Calculated properties

| Crystal | Space group | Case | Method | Remark | Result |
|---|---|---|---|---|---|
| sodium silver indium telluride (NaAgIn₂Te₄) | I4̄ | Pb atom occupying an Ag lattice site (PbAg), 1 of 4 replaced | vdW-DF3-opt1 | - | computed widest gap near the Fermi level 0.501 eV; computed gap between filled and empty levels 0.000 eV |
| SnGe₈C | Cm | - | MACE-MPA-0 (machine-learned potential) | - | volume 22 Å³/atom |
| La₂Sc₃ intermetallic | R3̄m | (112̄0) slab, 6.8 Å thick layer | DFT-HSE06 | doubtful: it includes the strain energy of another functional's geometry | surface energy 1.0 J/m2 |
| epsilon-iron monosilicide | - | Ir atom occupying a Si lattice site (IrSi), doped with 25% iridium | DFT (LDA) | doubtful: the moment doesn't fit the electron count, so bands are partly filled on this k-mesh | net spin moment of the cell 5.412 μB; largest spin moment on one atom 1.356 μB |
| calcium palladium silicide (Ca₂Pd₆Si) | R3̄m | (0001) slab, 10.1 Å thick layer | mBEEF | - | density of states within about 0.2 eV of the Fermi level 0.295 states/eV per atom |
| vanadium nickel silicide (V₂NiSi₂) | C2/m | (001) slab, 15.2 Å thick layer | DFT-PBEsol | - | computed band gap 0.0 eV |
| SrPd₂In intermetallic | P6₃/mmc | (101̄0) slab, 7.9 Å thick layer | HISS | - | computed band gap 0.0 eV |
| ordered In₀.₈₇₅Ga₀.₁₂₅Se | R3m | isolated sheet, number of layers: 1 | HSE06+D3 | doubtful | electron affinity 4.1 eV |
| wolframite-type nickel molybdate | - | Sn atom occupying a Ni lattice site (SnNi), 1 of 4 replaced | r2SCAN+rVV10 | not the ground state | net spin moment of the cell 4 μB; largest spin moment on one atom 1.593 μB |
| Ti₃MoNi₂ intermetallic | P4/mmm | (110) slab, 4.4 Å thick layer | DFT-PBEsol | - | work function 4.3 eV |
| ordered Hg₀.₆Zn₀.₄Te | Cm | Ga atom occupying a Zn lattice site (GaZn), 1 of 6 replaced | TM | doubtful: it includes the strain energy of another functional's geometry | substitution energy 0.8 eV |
| Pt₂Pd intermetallic | I4/mmm | (110) slab, 3.9 Å thick layer | DFT (LDA) | doubtful: it includes the strain energy of another functional's geometry | surface energy 2.4 J/m2 |
| Nb5Se4 | I4/m | Co substituting for Nb (12-fold site), 1 in 15 | DFT (LDA) | - | density of states within about 0.4 eV of the Fermi level 0.636 states/eV per atom; spin polarisation near the Fermi level -2.19 %; net spin moment of the cell 0.150 μB; largest spin moment on one atom 0.166 μB |
| HfTaSe₂Te₂ | C2/m | - | r2SCAN+D3(BJ)-ATM | - | formation energy -0.9 eV/atom |
| LaYO3 | P-6m2 | neutral Y vacancy, 30-atom cell | DFT-r2SCAN | - | mean outward shift of the defect site's first shell of neighbours 0.216 Å; largest shift of a host atom 0.268 Å |
| PbClBr | Pnma | In atom occupying a Pb lattice site (InPb), 1 of 8 replaced | DFT-HSE06 | - | lattice constant a 7.961 Å; lattice constant b 4.566 Å; lattice constant c 9.633 Å; mean distance from the doped site to its 9 nearest neighbours 3.324 Å; change in volume per atom 1.023 % |
| lanthanum cobalt nitride (LaCoN₃) | C2/m | Fe atom occupying a Co lattice site (FeCo), doped with 12.5% iron | BEEF-vdW | - | computed widest gap near the Fermi level 0.511 eV; computed gap between filled and empty levels 0.511 eV |
| YbPb intermetallic | P4/mmm | neutral Yb vacancy defect (VYb), 32 atoms per supercell | DFT-r2SCAN | doubtful | density of states within about 0.4 eV of the Fermi level 4.494 states/eV per atom |
| ordered Mg₀.₄Cd₀.₂Zn₀.₄S | I4̄m2 | (100) slab, 3.9 Å thick layer | DFT-PBEsol | - | ionization energy 6.1 eV |
| AgGaP2S6 | C2 | sheet, 1 layer | DFT (LDA) | - | mean electron effective mass 0.39 m_e |
| Ru₂Ni₃PtAl₆ intermetallic | P4/mmm | - | DFT-r2SCAN | - | lattice constant a 3.008 Å; lattice constant c 16.93 Å |
| KNO2 | P21/c | - | HSEsol | - | computed smallest direct gap 4.682 eV |
| ordered In₀.₅Ga₀.₃₇₅Al₀.₁₂₅P | Pm | neutral In vacancy defect (VIn) (site 1 of 4), 32-atom supercell, elemental reference states | DFT-r2SCAN | doubtful | formation energy 4.2 eV |
| ordered Ba₀.₂₅Ca₀.₇₅Al₂ | R3m | neutral Al vacancy defect (VAl) (site 3 of 4), 48 atoms per supercell | optB88-vdW | - | density of states within about 0.4 eV of the Fermi level 0.518 states/eV per atom |